Simulation summary

DFT (r2SCAN) gives a Ga atom (bonded to 4 O; 3.26 Å from the defect) at an O vacancy holding one H (charge +1; as H on metal; the missing O was bonded to 1 In and 3 Zn; nearest metals Zn at 1.8 Å, Zn at 2.0 Å, In at 2.2 Å, Zn at 2.6 Å and Ga at 3.3 Å) in InGaZnO₄ (amorphous) (remark: not checked against measurements; a learned potential made the glass; without the cell's charged background, about 0.2 eV higher per unit of positive charge; with the core hole its sign may differ) an initial-state Ga 1s binding energy relative to the average for gallium in the defect-free film of -0.21 eV and a change in the atom's initial-state Ga 1s binding energy on introducing the defect of 0.14 eV.
r2SCAN+rVV10 gives the band of the wag of CH2 bonded to C and Si (one mode per cell) at the reacting site after the step O-H* + Si(nPr)Cl3 → O-Si(nPr)Cl2* + HCl on a-SiO₂ with 4.1 surface OH sites per nm² (1.5 nm² cell) (remark: one small patch, and a learned potential made the glass; the product may have lower forms) a share of the assigned vibration in the band of 67 %.